First-principles data

the reaction CHCHCHCHCO* → CCHCHCHCO* + H* on Co(0001) | RPBE//rev-vdW-DF2 | activation energy from the adsorbed reactant 0.45 eV
the reaction Al(CH3CH(CH2)CH3)3Cl* → Al(CH3CH(CH2)CH3)3* + Cl* on Al/Sc-terminated Al3Sc(111) | optB88-vdW//rev-vdW-DF2 (remark: the same calculation in rev-vdW-DF2 missed its lab check; only an estimate, as no saddle converged) | activation energy from the adsorbed reactant 0.21 eV
the reaction CH3C(C)CHC(C)CH2* → CH3C(C)CHC(C)CH* + H* on Ru(0001) | r²SCAN+rVV10//rev-vdW-DF2 (remark: the same calculation in rev-vdW-DF2 missed its lab check) | activation energy from the adsorbed reactant 0.77 eV
elementary step Mo(acac)2* → Mo(CH3C(O)CC(CH3)O)(acac)* + H* over Mo(110), acac: acetylacetonate | RPBE//rev-vdW-DF2 | activation energy from the adsorbed reactant 1.02 eV
reaction Ni(acac)* → Ni* + acac* on Al/Ni-terminated NiAl(110) precovered with 12.8 Al per nm², 0.94 nm² cell, acac: acetylacetonate | optB88-vdW//rev-vdW-DF2 (remark: the same calculation in rev-vdW-DF2 missed its lab check on clean surfaces' barriers; an adsorbed state may be short-lived) | activation energy from the adsorbed reactant 0.11 eV
the reaction Ti(NH2)(HI)* → Ti(NH2)* + HI* on N/Ti-terminated TiN(100) | r²SCAN+rVV10//rev-vdW-DF2 (remark: the same calculation in rev-vdW-DF2 missed its lab check; the top lies below the separated reactants or products) | activation energy from the adsorbed reactant 0.48 eV
reaction Ir(MeCp)(cod)* → Ir(cyclo[CCH2CH2CHCHCH2CH2CH])(MeCp)* + H* on Ir(211), cod: 1,5-cyclooctadiene | optB88-vdW//rev-vdW-DF2 (remark: the same calculation in rev-vdW-DF2 missed its lab check) | activation energy from the adsorbed reactant 0.44 eV | transition-state energy relative to the gas-phase reactant -3.81 eV
reaction H2* → 2 H* on Sc/Si-terminated ScSi(010) (axes c < a < b) | rev-vdW-DF2 (remark: this method missed its lab check; the program warned about an electronic state) | activation energy from the adsorbed reactant 0.59 eV | transition-state energy relative to the gas-phase reactant 0.37 eV
CH3Br(a) → CH3(a) + Br(a) on the Si-terminated (112) face of the tetragonal polymorph of WSi2 | r²SCAN+rVV10//rev-vdW-DF2 (remark: the same calculation in rev-vdW-DF2 missed its lab check) | activation energy from the adsorbed reactant 0.57 eV | transition-state energy relative to the gas-phase reactant 0.08 eV
reaction Ru(Me-amd)(CO)* → Ru(Me-amd)* + CO* on Ru/Si-terminated CsCl-type RuSi(110), Me-amd: N,N'-dimethylacetamidinate | optB88-vdW//rev-vdW-DF2 (remark: the same calculation in rev-vdW-DF2 missed its lab check) | activation energy from the adsorbed reactant 0.95 eV
*N2H4 → *NH2NH + *H over W(110) | RPBE//rev-vdW-DF2 | activation energy from the adsorbed reactant 0.62 eV | transition-state energy relative to the gas-phase reactant -0.41 eV
decomposition of adsorbed Zn(acac) to adsorbed Zn and adsorbed acac on the (111) surface of copper, acac: acetylacetonate | optB88-vdW//rev-vdW-DF2 (remark: the same calculation in rev-vdW-DF2 missed its lab check) | activation energy from the adsorbed reactant 0.82 eV
the reaction CHNH2* → CNH2* + H* on Rh(111) | optB88-vdW//rev-vdW-DF2 (remark: the same calculation in rev-vdW-DF2 missed its lab check) | activation energy from the adsorbed reactant 0.49 eV
reaction IrCp(CO)2* → Ir(cyclo[CCHCHCHCH])(CO)2* + H* on Al/Ir-terminated IrAl(110) | optB88-vdW//rev-vdW-DF2 (remark: the same calculation in rev-vdW-DF2 missed its lab check) | activation energy from the adsorbed reactant 0.80 eV | transition-state energy relative to the gas-phase reactant -1.96 eV
the reaction HBr* → Br* + H* on Al-terminated Al3Ti(110) | RPBE//rev-vdW-DF2 | activation energy from the adsorbed reactant 0.16 eV | transition-state energy relative to the gas-phase reactant 0.15 eV
the reaction CH2NH2* → CH2NH* + H* on Si-terminated CoSi2(111) | RPBE//rev-vdW-DF2 | activation energy from the adsorbed reactant 1.11 eV
CHCC* → CH* + C2* on Al-terminated Al3Ta(110) | r²SCAN+rVV10//rev-vdW-DF2 (remark: the same calculation in rev-vdW-DF2 missed its lab check) | activation energy from the adsorbed reactant 2.09 eV
the reaction CNH* → CN* + H* on Ni/Si-terminated NiSi(010) (axes b < a < c) | r²SCAN+rVV10//rev-vdW-DF2 (remark: the same calculation in rev-vdW-DF2 missed its lab check) | activation energy from the adsorbed reactant 0.93 eV
the reaction CH3CH2C* → CH3CHC* + H* on Si-terminated Mo3Si(110) | rev-vdW-DF2 (remark: this method missed its lab check) | activation energy from the adsorbed reactant 0.48 eV
C2H5(a) → CH3CH(a) + H(a) on the Si-terminated (112) face of the tetragonal polymorph of MoSi2 | optB88-vdW//rev-vdW-DF2 (remark: the same calculation in rev-vdW-DF2 missed its lab check; the barrier may be too low, as DFT didn't follow the whole path) | activation energy from the adsorbed reactant 1.54 eV
reaction Al(Me-amd)(CH3)* → Al(Me-amd)* + CH3* on Al-terminated θ-CuAl2(001) precovered with 8.2 N per nm², 1.46 nm² cell, Me-amd: N,N'-dimethylacetamidinate | RPBE//rev-vdW-DF2 (remark: the surface itself rearranges; the saddle has no imaginary mode on a rigid slab; the search may have missed a lower arrangement of the layer; may include a further rebuilding of the surface) | activation energy from the adsorbed reactant 1.54 eV | reverse barrier referenced to the products adsorbed separately 1.64 eV
Ti(C2H5)Cl3* dissociation to Ti(C2H4)Cl3* + H* on the (110) face of the γ phase of TiAl, Al-terminated | r²SCAN+rVV10//rev-vdW-DF2 (remark: the same calculation in rev-vdW-DF2 missed its lab check; the slab's lower magnetic state isn't used; further bonds break past the saddle) | activation energy from the adsorbed reactant 0.91 eV
elementary step SiBrI2* + * → SiI2* + Br* on C54-TiSi2(111) with Si termination | RPBE//rev-vdW-DF2 | activation energy from the adsorbed reactant 0.11 eV
SiH2* -> SiH* + H* on δ-Ni2Si(100) with Ni termination, in the b < a < c setting | r²SCAN+rVV10//rev-vdW-DF2 (remark: the same calculation in rev-vdW-DF2 missed its lab check; the surface itself rearranges) | activation energy from the adsorbed reactant 0.41 eV
cyclo[CCCHCHCHCH]* -> cyclo[CCCCHCHCH]* + H* on Al-terminated RuAl(100) | rev-vdW-DF2 (remark: this method missed its lab check) | activation energy from the adsorbed reactant 1.61 eV
the reaction Al(CH3CH(CH2)CH3)(Me-amd)* → Al(Me-amd)* + CH3CH(CH2)CH3* on Al/Co-terminated CoAl(110), Me-amd: N,N'-dimethylacetamidinate | RPBE//rev-vdW-DF2 | activation energy from the adsorbed reactant 0.21 eV
splitting of surface-bound Ta(NH3)F4 into surface-bound TaF4 and NH3 on the nitrogen-terminated (10-11) face of the epsilon phase of TaN | RPBE//rev-vdW-DF2 (remark: the barrier may be too low, as DFT didn't follow the whole path) | activation energy from the adsorbed reactant 0.67 eV
SiCl3* → SiCl2* + Cl* on Si-terminated TiSi(210) (b < c < a) | rev-vdW-DF2 (remark: this method missed its lab check) | activation energy from the adsorbed reactant 0.12 eV
reaction Mo(Cp)* → Mo(cyclo[CCHCHCHCH])* + H* on Mo/N-terminated β-Mo2N(001) | RPBE//rev-vdW-DF2 | activation energy from the adsorbed reactant 1.10 eV